First-principles data

Q: What does DD-PBE0 on HSE06 geometries give for the indium-manganese pair (In_Ga–Mn_Ga) in GaN (charge +1, spin 3/2, about C1 symmetry, nucleus: Ga with 4 N at 1.93 to 2.00 Å, 3.15 Å from the atom with the most spin) (remark: the isotropic part lacks core polarization)?
A: The Fermi contact term for ⁶⁹Ga is 19.9 MHz and the b(⁶⁹Ga) (axial hf term, A∥ = a + 2b) is 1.09 MHz.